{"formula": "(100) CoPTe surface", "sg": "No. 29", "case": "5.8 Å film", "xc": "mBEEF", "VBM depth below vacuum [eV]": 5.1}
{"formula": "ordered In0.875Al0.125As", "sg": "No. 25", "case": "point defect As(In)[0] (site 3 of 5), 32-atom cell, from the pure elements", "xc": "SCAN+rVV10", "remark": "doubtful: it includes the strain energy of another functional's geometry", "defect formation enthalpy ΔHf [eV]": 1.9}
{"formula": "Ta4Co5", "sg": "No. 139", "xc": "r2SCAN", "remark": "doubtful: it includes the strain energy of another functional's geometry", "E_f [eV/atom]": 0.0}
{"formula": "Zn3Hg2Se2Te3", "sg": "Imm2", "xc": "r2SCAN", "hole effective mass (harmonic mean over directions) [m₀]": 0.368, "mixing energy relative to Zn5Se2Te3 and Hg5Se2Te3 in the Imm2 structure [meV/atom]": 9.444}
{"formula": "GaS", "sg": "R-3m", "case": "Li substituting for S, 1 in 14", "xc": "BLYP+D3(BJ)", "remark": "doubtful: the moment doesn't fit the electron count, so bands are partly filled on this k-mesh", "net spin magnetisation per cell [Bohr magnetons]": 0.729, "largest single-site spin moment (m_max) [Bohr magnetons]": 0.105}
{"formula": "TiTaFeCo", "sg": "No. 216", "case": "point defect Ta(Fe)[0], 32-atom cell", "xc": "r2SCAN", "average displacement of first-nearest-neighbor atoms away from the defect site [Å]": 0.051, "max. displacement of host atoms [Å]": 0.061}
{"formula": "BaIrP", "sg": "No. 198", "case": "point defect Xe(i)[0], 48-atom cell, from the pure elements", "xc": "r2SCAN", "defect formation enthalpy ΔHf [eV]": 7.9}
{"formula": "Fe4Pd5", "sg": "No. 139", "xc": "PBEsol", "remark": "doubtful: the cell is unstable against strain in DFT", "elastic stiffness c11 [GPa]": 164.4, "elastic stiffness c12 [GPa]": 253.6, "elastic stiffness c13 [GPa]": 169.4, "elastic stiffness c33 [GPa]": 227.8, "elastic stiffness c44 [GPa]": 77.07}